Computed values

compound  system  functional  remark  result
gaseous AsMe(SiMe3)  name: methyl(trimethylsilyl)arsenic  ωB97M-V//ωB97X-D3(BJ)  not checked against measurements  EA (adiabatic) 1.27 eV
gaseous MoCl(NCMe)2  name: bis(acetonitrile)chloromolybdenum  PBE0-D3(BJ)//ωB97X-D3(BJ)  not checked against measurements; the ion may have a lower form  EA (adiabatic) 1.33 eV
gaseous Ti(OMe)3(NHMe2)  name: (dimethylamine)trimethoxotitanium  ωB97M-V//ωB97X-D3(BJ)  not checked against measurements; the ion is at best metastable; a ground state's spin is unsure; spin-contaminated  EA (adiabatic) -0.41 eV
gaseous Cu(nacnac)(CNMe)  name: (N,N'-dimethyl-2,4-pentanediiminato)(methyl isocyanide)copper  r2SCAN-D4//ωB97X-D3(BJ)  not checked against measurements; the ion is at best metastable; a dipole-bound anion wouldn't show in this basis  EA (adiabatic) -0.01 eV
gaseous CuCl(NMe3)  name: chloro(trimethylamine)copper  PBE0-D3(BJ)//ωB97X-D3(BJ)  not checked against measurements; the ion is at best metastable; a dipole-bound anion wouldn't show in this basis  adiabatic electron affinity (anion is a weakly bound complex of fragments) -0.26 eV
gaseous Zr(vinyl)(NMe2)3  name: tris(dimethylamido)(vinyl)zirconium  B2GP-PLYP-D3(BJ)//ωB97X-D3(BJ)  not checked against measurements; the ion is at best metastable  EA (adiabatic) -0.23 eV; first VDE of the corresponding monoanion 0.28 eV
gaseous Ru(CO)(PMe3)  name: carbonyl(trimethylphosphine)ruthenium  CCSD(T)//ωB97X-D3(BJ)  not checked against measurements; a ground state's spin is unsure; spin-contaminated  EA (adiabatic) 0.56 eV
gaseous ZrCl2(dmae)  name: dichloro(2-dimethylaminoethoxo)zirconium  ωB97M-V//ωB97X-D3(BJ)  not checked against measurements  EA (adiabatic) 0.57 eV
gaseous AuCl(PH3)  name: chloro(phosphine)gold  CCSD(T)//ωB97X-D3(BJ)  not checked against measurements; the ion may have a lower form; this method's vertical and adiabatic electronic energies are in an impossible order, so at least one is poor  EA (adiabatic) 0.23 eV